## bare (110) face of tungsten, reaction Hf(NMe2)4 → C8H23HfN4* + H* (by C-H scission; Hf(NMe2)4 = tetrakis(dimethylamido)hafnium) at a full inhibitor layer of ethanethiol (bound by EtSH → C2H5S* + ½ H2; 6.1 per nm²), less one molecule per cell,, 10 Pa gas pressure, 1.48 nm² cell
transition-state theory on rev-vdW-DF2//r2SCAN+rVV10 results
remark: not checked against measurements; assumes that the H is carried off; the inhibitors move aside, over an unknown barrier; with estimated vibrations
log10 of the net rate per site in s⁻¹, ignoring competing reactions (150 °C): -12.6
log10 of the net rate per site in s⁻¹, ignoring competing reactions (250 °C): -11.5
log10 of the net rate per site in s⁻¹, ignoring competing reactions (350 °C): -10.7